DFT results

- Zr4RuAlC2(11-20) surface (#187), 4.9 Å thick film: DFT-PBEsol N(E) within ~0.2 eV of EF 0.864 states/eV per atom
- InAu3Sn3 (R-3), (0001) surface, 11.9 Å film: r2SCAN+SOC N(E) within ~0.2 eV of EF 0.398 states/eV per atom
- CaZrP(001) surface (#129), 7.7 Å thick film: hybrid DFT (HSE06) N(E) within ~0.2 eV of EF 0.207 states/eV per atom
- Ti2Ni3Cu3 (#155): HISS N(E) within ~0.2 eV of EF 0.308 states/eV per atom
- TbIr2Si2 (#139): HISS N(E) within ~0.2 eV of EF 0.225 states/eV per atom, electron spin polarization in an energy window around EF 11.68 %, largest on-site spin moment 6.058 μ_B; vs experimental value: ordered moment = 8.1 μB (I, for Tb)
- Nb2Pt(101) surface (#140), 6.0 Å thick film: hybrid DFT (HSE06) N(E) within ~0.2 eV of EF 0.833 states/eV per atom
- Mo4Cr5(110) surface (#139), 18.9 Å thick film: DFT (LDA) N(E) within ~0.2 eV of EF 0.894 states/eV per atom
- Ag8Al3 (C2/m), (001) surface, 10.1 Å film: MS1 N(E) within ~0.2 eV of EF 0.286 states/eV per atom
- La3Zn2Ga(100) surface (#65), 10.5 Å thick film: r2SCAN+D3(BJ) N(E) within ~0.2 eV of EF 0.789 states/eV per atom
- MoAs2 (#36): DFT-PBEsol N(E) within ~0.2 eV of EF 0.196 states/eV per atom
- La3RhAl3Ge2 (#189): HISS N(E) within ~0.2 eV of EF 0.210 states/eV per atom
- Ta4WRu(110) surface (#123), 9.0 Å thick film: optB88-vdW N(E) within ~0.2 eV of EF 0.848 states/eV per atom
- In3SbTe2(100) surface (#71), 4.3 Å thick film: DFT-PBEsol (remark: doubtful) N(E) within ~0.2 eV of EF 0.438 states/eV per atom
- Zr2Sn(100) surface (#129), 4.1 Å thick film: DFT-PBEsol N(E) within ~0.2 eV of EF 1.536 states/eV per atom
- LaCoPdP2(110) surface (#129), 6.2 Å thick film: hybrid DFT (HSE06) N(E) within ~0.2 eV of EF 0.396 states/eV per atom
- MnAl (Pm-3m), (110) surface, 10.3 Å film: HSE12s N(E) within ~0.2 eV of EF 0.263 states/eV per atom, electron spin polarization in an energy window around EF -44.59 %, largest on-site spin moment 4.318 μ_B